Calculated properties

molybdenum phosphide MoP in P-6m2, silicon diffusion via vacancies, P-substitutional, in a pair with V_P, rich limits at Δμ_i = 0 or zero vacancy formation energy, whichever is reached first, without other compounds | DFT-r2SCAN (remark: this method missed its lab check; diffusion in real samples may be far faster) | activation energy of diffusion with equilibrium vacancies, Mo-rich: 3.77 eV | activation energy of diffusion with equilibrium vacancies, P-rich: 5.19 eV
isolated Co adatom at the B-type step (triangular microfacet) on Pd(111) | transition-state theory on PBEsol (remark: the same calculation in r2SCAN+rVV10 missed its lab check on barriers; the adatom is metastable, as it's lower once it enters or rearranges the surface) | per-path rate constant for adatom hopping on the terrace at 25 °C: 4.9e+09 s⁻¹ | per-path rate constant for adatom hopping on the terrace at 100 °C: 1.8e+10 s⁻¹ | per-path rate constant for adatom hopping on the terrace at 250 °C: 7.8e+10 s⁻¹
β-Ga2O3 in C2/m, gallium-site molybdenum, charge +2, spin 1/2, on the Ga site with 6 O at a mean 2.00 Å, about Cs symmetry, nucleus: Ga with 4 O at 1.81 to 1.89 Å, 3.37 Å from the atom with the most spin, mean of 2 alike | r2SCAN on HSE06 geometries | nuclear quadrupole coupling constant (NQCC) of gallium-69: 25.6 MHz | atomic spin population (Voronoi partitioning): 0.008 electrons
amorphous oxide of In and Zn in the atomic ratio 1:5, O atom (bonded to 1 In and 3 Zn at 1.94 to 2.17 Å), no defects, quench #4 | LAK on r2SCAN geometries (remark: such values missed their lab check; a learned potential made the glass; the sign means little, as η is near 1) | nuclear quadrupole coupling constant C_Q of ¹⁷O: 2.49 MHz
4H-SiC, pair made of carbon-site sulfur and silicon-site vanadium, 4H polytype, charge +2, spin 1/2, on the quasi-cubic site of C and the quasi-cubic site of Si, about Cs symmetry, nucleus: C with 3 Si at 1.86 to 1.87 Å and 1 V at 1.95 Å, 1.95 Å from the atom with the most spin, mean of 2 alike | DFT-HSE06 | A(¹³C) principal value (smallest in magnitude): -7.56 MHz | intermediate-magnitude principal value of the ¹³C hyperfine tensor: -16.7 MHz | ¹³C hyperfine tensor eigenvalue with the largest absolute value: -17.6 MHz | core contribution to A_iso(¹³C): 0.61 MHz
o-HfO2 in Pca21, pair made of hafnium-site titanium and hafnium-site yttrium, charge 0, spin 1/2, about C1 symmetry, nucleus: O with 1 Ti at 1.88 Å, 1 Hf at 2.22 Å and 1 Y at 2.55 Å, 2.25 Å from the atom with the most spin | DFT-HSE06 (remark: a lower, rearranged state exists; the electron may be partly the host's own) | local p-channel spin population (PAW-sphere projection): 0.322 electrons
aqueous cleavage of the Si-O bond of Si(CH3)2-O in the ring Si(CH3)2O(SiH2O)2 (a cluster model of a low-k organosilicate) by HF with H3O⁺, with 3 extra waters treated explicitly, 1 mol L⁻¹ preassembled etchant, direct pathway involving no adduct | ωB97M-V/C-PCM//B3LYP-D4 (remark: this method missed its lab check; the change with temperature is unreliable) | log10 k (Eyring, per bond, k in s⁻¹, 80 °C, 1 M preassociated etchant): -3.0
amorphous oxide of Ga and Zn in the atomic ratio 1:5, Ga atom (bonded to 4 O at 1.82 to 1.89 Å) (the higher in coupling of 2 such), no defects, quench #7 | r2SCAN with semicore states (remark: such values missed their lab check; a learned potential made the glass) | nuclear quadrupole coupling constant C_Q of ⁷¹Ga: 14.1 MHz
bare rutile GeO2(110), ordered monolayer of the amine C6H7N (R-NH2 → RNH2*, R = phenyl) | BEEF-vdW on rev-vdW-DF2 geometries (remark: this kind of calculation missed its lab check; sensitive to the slab's thickness; at one density or more, not every molecule is bonded to the surface) | optimal packing density among 2.8, 3.74 and 4.2 (lowest energy per molecule): 2.80 molecules/nm²
amorphous In-Ga oxide (In:Ga = 2:1), In atom (with a share of the trapped electrons; neighbours O at 2.07, 2.19, 2.25 and 2.28 Å; nearest metal Ga at 2.68 Å; 1.69 Å from the defect) at an O vacancy (charge 0; the missing O was bonded to 2 In and 2 Ga; nearest metals In at 1.7 Å, Ga at 1.7 Å, In at 2.1 Å, Ga at 2.9 Å and Ga at 3.6 Å) | HSE06 ΔSCF on r2SCAN geometries (remark: not checked against measurements; a learned potential made the glass; includes a lasting rearrangement of the glass) | indium 3d core-level binding energy minus its mean value in the film without defects: -0.19 eV
H3PO4 attack on a Hf(OH)3-OHf(OH)3 cluster representing HfO2 with Hf–O bond rupture in aqueous medium, 1 M etchant, 6 more waters treated explicitly, bond from the metal to the incoming group forms first | LC-ωPBE-D3(BJ)/SMD//B3LYP-D4 (remark: this method missed its lab check; no saddle was found, so a constrained structure stands in for it; includes the metal's uptake of water; the metal may hold too few waters; forms with a further bridge, which can be much lower, were left out) | Gibbs energy at 25 °C of the second transition state, where the hafnium–oxygen bond breaks, referenced to infinitely separated reactants: -118.0 kJ mol⁻¹
amorphous oxide of In and Zn in the atomic ratio 1:3, hydroxyl's O at an O vacancy holding two H (charge +2) | r2SCAN ΔSCF (remark: a learned potential made the glass; without the cell's charged background, about 0.2 eV higher per unit of positive charge) | average O 1s chemical shift from the mean oxygen binding energy in the defect-free film (7 sites): 1.72 eV | O 1s chemical shift with respect to the average O 1s binding energy in the defect-free film, lowest of 7 sites: 1.31 eV | O 1s binding energy minus its mean over O atoms in the defect-free film, highest of 7 sites: 2.14 eV
bond-breaking step AlH2(CH3)* → AlH2* + CH3* on the Al/Cu-terminated (101) slab of θ-CuAl2 | r2SCAN+rVV10//rev-vdW-DF2 (remark: the same calculation in rev-vdW-DF2 missed its lab check) | activation energy from the adsorbed reactant: 0.41 eV | transition-state level on the energy profile, with the gas-phase reactant as zero: -1.43 eV
Mn_5 on clean GaAs(110), lowest-energy non-flat-lying structure | r2SCAN+rVV10 | minimum Mn–Mn distance within the cluster: 2.61 Å | d_min to surface As: 2.47 Å | net Bader charge of the cluster: 2.71 e | sum of the Hirshfeld spin moments of the cluster atoms: 5.1 μB | adhesion energy from a single-point free-cluster reference at the supported geometry (positive if bound): 8.68 eV
Hf substituting for Mo near the interface of amorphous HfO2 on single-layer MoS2, 3.0 Å into the monolayer MoS2 from interface 2, at a site bonded to 6 S, Fermi level at the VBM of monolayer MoS2, against hcp Hf and bcc Mo | HISS (remark: one site in one model; a hybrid's energy for a metal is a doubtful reference; not checked against measurements) | formation energy (q = +1): -0.67 eV | formation energy (q = -1): 0.22 eV | formation energy (q = -2): 1.43 eV
amorphous InGaZnO4 (cooled at 270 K/ps), H that isn't a hydroxyl's at an O vacancy holding one H (charge 0; with one electron trapped on metals) | LAK on r2SCAN geometries (remark: not checked against measurements; a learned potential made the glass; such forms are almost never the stable ones; some sites may ionize in a larger cell; some sites aren't minima in HSE06; some sites have a separate and much higher structure than the next lower charge's) | ¹H isotropic hyperfine coupling a_iso averaged over 21 sites: 46 MHz | minimum isotropic ¹H HFCC across 21 sites: 2.0 MHz | max. a_iso(¹H) over 21 sites: 205 MHz | spread (1 s.d.) of the isotropic hyperfine constant a_iso of ¹H among 21 sites: 56 MHz | ¹H isotropic hfc, mean over 3 sites where it bonds to 1 In and 1 Ga: 83 MHz | ¹H isotropic hfc, mean over 5 sites where it bonds to 1 In and 1 Zn: 32 MHz
pristine InP(110) surface, etch step XeF2(g) → 2 F (each on 1 In) + Xe (near the surface, with no covalent bond to it) (XeF2 breaking its Xe-F bond), cell area 1.47 nm² | r2SCAN+rVV10 (remark: not checked against measurements) | reactant adsorption energy before reaction (negative means binding): -0.71 eV | energy change from the separated reactants to the product: -3.82 eV
Au in Fm-3m, substrate-free layer, 1.19 nm thick, parallel to the (111) plane, 5-atomic-layer slab, ordered N adsorption on the top side at a coverage of 6.8 × 10¹⁴ atoms/cm² | DFT-r2SCAN (remark: the adsorbed layer is unstable against desorbing as molecules) | N(E_F) per atom of the conductor: 0.335 states/(eV atom)
clean Ta(110), ordered monolayer of the phosphonic acid C11H23O3P (R-PO(OH)2 → RPO3H* + ½ H2, R = undec-10-enyl), surface density 5.21 molecules per nm², 2 in each cell | rev-vdW-DF2 (remark: this kind of calculation missed its lab check; such changes were mostly too negative) | work function shift ΔΦ on coating: -2.34 eV
amorphous InGaZnO_x (In/Ga/Zn molar ratio 10/1/1), O atom (bonded to 3 In; 3.26 Å from the defect) at interstitial H (charge -1; as a hydroxyl; nearest metals Zn at 2.5 Å, In at 2.6 Å, In at 2.8 Å, In at 2.9 Å and In at 3.3 Å) | HSE06 on r2SCAN geometries (remark: such values missed their lab check; a learned potential made the glass; it may ionize in a larger cell; metals trap two of the electrons, and in HSE06 such forms are almost never as stable as charge +1) | nuclear quadrupole coupling constant C_Q of ¹⁷O: 4.70 MHz
interstitial H near the interface of SiO2 on Si0.75Ge0.25(110) strained to Si, 9.4 Å into the Si0.75Ge0.25 from interface 2, bonded to 1 Ge + 1 Si at charge +1, bonded to 1 Si at charge -1 | DFT-HSE06 (remark: one site in one model; a metastable level; includes a wider rearrangement of the stack; this method missed its lab check) | vertical CTL from q = +1 to q = 0 with respect to the Si0.75Ge0.25 VBM: 0.80 eV | Franck-Condon relaxation energy in charge state 0 after the vertical transition from +1: 0.09 eV | vertical CTL from q = 0 to q = +1 with respect to the Si0.75Ge0.25 VBM: 0.63 eV | Franck-Condon relaxation energy in charge state +1 after the vertical transition from 0: 0.08 eV | ΔQ = (Σ m_i ΔR_i²)^½ between charge states +1 and 0: 1.6 amu^½ Å
normal spinel MgAl2O4, interstitial tantalum atom | G0W0@r2SCAN + r2SCAN relaxation energies (remark: a lower state may be missing; spin-orbit coupling matters here, and is left out; less sure for a partly filled d or f shell; the host's gap may be too narrow; not converged with the cell's size; not checked against measurements) | (0/-) charge transition level above the VBM: 7.75 eV
HfZrO4 in Pc, Al on Hf's site next to Ta on Hf's site, polar orthorhombic phase, Hf and Zr in alternate (001) planes, charge -1, spin 1/2, about C1 symmetry, nucleus: Ta with 7 O at 1.97 to 2.34 Å, part of the defect and with the most spin | DFT-HSE06 | atomic spin population (Voronoi partitioning): 0.695 electrons | N_s↑ − N_s↓ in the atom's PAW sphere: 0.084 electrons | local p-channel spin population (PAW-sphere projection): 0.001 electrons | d-orbital spin population in the atom's PAW sphere: 0.690 electrons | f-projected spin magnetization within the atom's PAW sphere: 0.001 electrons
amorphous In-Ga oxide (In:Ga = 1:2), In atom (neighbours O at 2.08, 2.10, 2.14, 2.14 and 2.45 Å; nearest metal Ga at 2.99 Å; 2.11 Å from the defect) at an O vacancy (charge +2; the missing O was bonded to 2 In and 1 Ga; nearest metals In at 2.1 Å, Ga at 2.2 Å, In at 2.5 Å, In at 2.9 Å and In at 3.1 Å) | r2SCAN ΔSCF (remark: not checked against measurements; a learned potential made the glass; includes a lasting rearrangement of the glass; without the cell's charged background, about 0.2 eV higher per unit of positive charge) | indium 3d core-level binding energy minus its mean value in the film without defects: 0.58 eV
HfSiO4 in I41/amd, hafnium-site zinc, μ_tot(q = +2) = 2 μB, μ_tot(q = +1) = 1 μB | HISS (remark: the same atoms are lower as another defect; from an extrapolated curve; such values missed their lab check) | lattice relaxation energy in charge state +2, starting from the relaxed structure of charge state +1: 1.32 eV | S_HR in charge state +2, from the geometry of charge state +1: 37
reaction MoCp(CO)2(NO)* → Mo(cyclo[CCHCHCHCH])(CO)2(NO)* + H* on Mo(321) precovered with 10.8 NH per nm², A = 1.67 nm² | RPBE//rev-vdW-DF2 (remark: the surface itself rearranges; an adsorbed state may be short-lived; it may split as it lands; the barrier may be far too high, as the path may not begin at the reactant's lowest pose) | activation energy from the adsorbed reactant: 1.77 eV
molybdenum sulfide MoS2, recoil event initiated on the sulfur sublattice, 2H polytype, bonded to 3 Mo, 150-atom cell at 0 K, r2SCAN+rVV10 lattice, recoil about 3° off [0001] and 47° from a bonded neighbour, impact parameter 0.2 Å to the S atom 3.1 Å ahead, single trajectory at 32.6 eV recoil energy | r2SCAN molecular dynamics | PE at 38.99 fs, referenced to the perfect lattice: 13.91 eV | PE at 60.19 fs, referenced to the perfect lattice: 19.17 eV | PE at 87.48 fs, referenced to the perfect lattice: 22.42 eV | PE at 133.55 fs, referenced to the perfect lattice: 22.23 eV | PE at 198.4 fs, referenced to the perfect lattice: 21.87 eV | PE at 295.28 fs, referenced to the perfect lattice: 17.91 eV
intermediate species in the vapor-phase ligand exchange of WOF4 with Ga(CH3)3 producing WO(CH3)F3 and Ga(CH3)2F, on the singlet surface but off the reaction path, with the old bonds as well as the new | ωB97X-D3(BJ) | d(W–F) for the bond broken by the reaction: 1.93 Å | bond order (Mayer) of the W–F bond broken on going from reactants to products: 0.73 | d(Ga–C) for the bond broken by the reaction: 2.06 Å | bond order (Mayer) of the Ga–C bond broken on going from reactants to products: 0.73 | W–C distance (bond formed in the reaction): 2.61 Å | Mayer bond order of the new W–C bond made by the reaction: 0.33
(100) germanium with a 2×1 dimer reconstruction and every dimer atom singly H-terminated, etch step (*Ge)2(*GeH)Ge(OH) + H2O(g) + NH3(g) → (*Ge)(*GeH)Ge(OH)2 + *GeH + NH3(g) (H2O breaking the Ge-Ge back bond, with NH3 as the proton's relay), in-plane cell area of 1.28 nm² | transition-state theory on rev-vdW-DF2//r2SCAN+rVV10 (remark: r2SCAN+rVV10 missed its lab check on barriers; a barrierless path may exist) | log10 of the rate constant in s⁻¹ for reaction from the adsorbed state at 25 °C: -15.8 | log10 of the rate constant in s⁻¹ for reaction from the adsorbed state at 250 °C: -4.4 | log10 of the rate constant in s⁻¹ for reaction from the adsorbed state at 600 °C: 1.8
vapor-phase oxidative addition (OA) step RuCl2(CO)2 + CH3OH → RuH(CH3O)Cl2(CO)2 | transition-state theory with Eckart tunneling on ωB97M-V//ωB97X-D3(BJ) (remark: this method missed its lab check on rates; may be far slower at low pressure; the pair may be trapped as a complex) | log10 of the fraction of collisions leading to reaction at 100 °C (high-pressure limit): -23.0 | log10 of the fraction of collisions leading to reaction at 200 °C (high-pressure limit): -19.3 | log10 of the fraction of collisions leading to reaction at 300 °C (high-pressure limit): -16.8 | log10 of the fraction of collisions leading to reaction at 400 °C (high-pressure limit): -15.0
interstitial F in amorphous In-Ga-Zn oxide (In:Ga:Zn = 1:4:1), charge -1, as a fluoride ion, with F bonded to Ga at 1.90 Å, In at 2.19 Å | DFT-r2SCAN (remark: a learned potential made the glass) | highest harmonic LVM wavenumber of the defect in a rigid host: 440 1/cm | net charge on that F (Bader partitioning): -0.78 e
amorphous In-Ga-Zn oxide (In:Ga:Zn = 2:1:3), O atom (bonded to 1 In, 1 Ga and 1 Zn at 1.82 to 2.19 Å), defect-free, quenched sample 4 | r2SCAN with semicore states (remark: such values missed their lab check; a learned potential made the glass; the sign means little, as η is near 1) | nuclear quadrupole coupling constant C_Q of ¹⁷O: -5.20 MHz